Calculated properties

SrCaRhGa(11-20) surface (space group R3m, no. 160), film 8.5 angstroms in thickness; r2SCAN meta-GGA; surface energy: 0.7 J/m²
TiMnO4 (space group P2/c), (001) surface, 7.3 Å film; DFT (PBEsol) (remark: not the ground state); largest spin moment on one atom: 2.447 μB